Computed values

compound, symmetry, theory, result, experiment
Hf3MoN6, Pnma, r2SCAN, density 8.92 g/cm³; energy above competing phases 69 meV/atom; cohesive energy 6.72 eV/atom, -
MoBe2C2, P63/mmc, r2SCANh, net moment 0.00 μB per atom, -
CoAlO3, R-3, r2SCANh, calculated band gap 3.72 eV, -
wurtzite-stannite copper cadmium germanium sulfide, -, r2SCAN, bulk modulus 76 GPa, -
Ba3MgTe4, Pnma, r2SCAN, density 4.76 g/cm³; energy above competing phases 75 meV/atom; cohesive energy 3.89 eV/atom, -
NbGe5, P-1, r2SCAN, energy of formation -0.05 eV per atom, -
RhPdZn2, P4/mmm, r2SCAN, shear modulus 76 GPa; Young's modulus 199 GPa, -
In2CrO5, Pnma, r2SCAN+U, volume 11.5 Å³ per atom, -
Sr-122, I4/mmm, r2SCAN, largest atomic moment 2.86 μB; magnetisation 0.00 T; size of the spin polarisation at Fermi level 0.00 %; lead of parallel spins over the best other order -225.8 meV per magnetic atom, ordered moment = 0.94 μB (for Fe)
ScCr3As3, R3m, r2SCAN+rVV10, net moment 0.44 μB per atom, -
Al3SbO6, R-3, r2SCAN+rVV10, net moment 0.00 μB per atom, -
MgNb3O6, P6322, r2SCAN, volume 11.9 Å³ per atom, -